{"formula": "Cd2ZrSiN4", "sg": "Pc", "xc": "DFT-HSE06", "calculated energy band gap [eV]": 2.40}